{"formula": "Sn3SSe5", "case": "2D slab", "xc": "r²SCAN", "remark": "doubtful", "E_vac − E_VBM [eV]": 6.49}
{"formula": "Sn3SiS8", "case": "neutral S vacancy (site 3 of 3) in a sheet, 24-atom cell", "xc": "rev-vdW-DF2", "remark": "doubtful", "E_vac − E_VBM [eV]": 6.08}